Simulation summary

compound & case & theory & remark & result \\
\hline
C_3≡Si• defect near the interface of SiO$_{2}$ on the polar faces of 4H-SiC & 0.8 Å into the 4H-SiC from interface 1, the Si face, (0001), of 4H-SiC against SiO2, total charge 0, reaction: Si-F + H2O → Si-OH + HF & DFT (r2SCAN) & one path at one site in one model; not checked against measurements & energy of the initial state relative to the neutral passivated site alone and H2O in the gas -0.32 eV; energy of the transition state relative to the neutral passivated site alone and H2O in the gas 2.33 eV; energy of the final state relative to the neutral passivated site alone and H2O in the gas 0.11 eV \\
bare 2×2 adatom–rest-atom reconstructed (111) face of Si & S atom (in SH; bonded to H, and to Si of the surface) of reacted H2S (split into SH (on Si) and H (on Si)), θ = 0.65 nm⁻² & HSE06 ΔSCF on r²SCAN+rVV10 geometries & its lab check passed, but had no case like this; the real surface's full reconstruction is left out; other products may be lower & core-level S 2p3/2 binding energy (from the vacuum level of the adsorbate-free surface, calibrated to one measured line) 167.18 eV \\
amorphous In-Ga-Zn oxide (In:Ga:Zn = 4:1:1) & In atom (bonded to 6 O; 3.92 Å from the defect) at an O vacancy (charge 0; the missing O was bonded to 2 In, 1 Ga and 1 Zn; nearest metals Zn at 1.7 Å, Ga at 2.0 Å, In at 2.4 Å, In at 2.6 Å and Ga at 3.2 Å) & DFT (r2SCAN) & not checked against measurements; a learned potential made the glass; with the core hole its sign may differ & initial-state In 1s binding-energy shift (relative to its element's mean in the defect-free film) -0.45 eV; initial-state In 1s binding-energy shift (relative to the same atom without the defect) -0.30 eV \\
hydrolytic cleavage of the indium–antimony bond of the InSb model compound In(OH)$_{2}$(H$_{2}$O)-SbH$_{2}$ by H$_{3}$O⁺ in aqueous acid & 3 additional explicit water molecules, 1 M etchant, hydrolysis & ωB97M-V/SMD//B3LYP-D4 & this method missed its lab check; the metal has fewer neighbors than in many solids, so may react far more easily than its film; the metal may hold too few waters; ωB97M-V's barriers on metals are below measured ones & gas-phase electronic part of the Gibbs energy barrier at 25 °C 167.2 kJ/mol; continuum solvation part of the Gibbs energy barrier at 25 °C -35.8 kJ/mol; zero-point part of the Gibbs energy barrier at 25 °C -9.0 kJ/mol; thermal enthalpy part of the Gibbs energy barrier at 25 °C -7.4 kJ/mol; entropic (-TΔS) part of the Gibbs energy barrier at 25 °C 18.4 kJ/mol \\